{"formula": "BMg₂N₃Zn", "sg": "P6₃/mmc, #194", "case": "under biaxial strain of -2.25% in the (0001) plane, other dimensions fixed", "xc": "DFT-PBEsol", "hole mass (harmonic mean over directions) [m_e]": 0.446, "energy relative to the unstrained cell [meV/atom]": 11.83, "mean in-plane stress, positive in tension [GPa]": -7.196}
{"formula": "Bi₂CaS₄", "sg": "I422, #97", "xc": "DFT-PBEsol", "calculated smallest direct gap [eV]": 0.779}